RPBE-D3//r²SCAN+rVV10 run on atomic O adsorbed on aminated monoclinic HfO2(001), with 3.8 bridging NH2 and 3.8 bridging OH per nm², coverage 0.95 per nm², reacted: NOH2 (with NH2 from the surface, on Hf) (remark: not checked against measurements; the surface is metastable, as it has a lower form; other products may be lower) finished: reactive adsorption energy from the gas (negative if exothermic) = -3.33 eV